Q: What does r2SCAN+rVV10 give for gamma-InSe (gap: HSE06, wavelength: 589, thickness: 500)?
A: The calculated Kane energy parameter of the lowest vertical band-to-band transition is 3.09 eV.

Q: What does r²SCAN give for orthorhombic CsHgTeF (No. 36) (gap: own, wavelength: 589, thickness: 500)?
A: The calculated Kane energy parameter of the lowest vertical band-to-band transition is 2.90 eV.

Q: What does r²SCAN give for orthorhombic SrMgSi (No. 62)?
A: The calculated Kane energy parameter of the lowest vertical band-to-band transition is 0.00 eV and the calculated blueshift of the optical absorption onset from the electronic band gap is 0.48 eV.

Q: What does r2SCAN+rVV10 give for trigonal Al9BAsN9 (No. 156)?
A: The calculated Kane energy parameter of the lowest vertical band-to-band transition is 0.03 eV.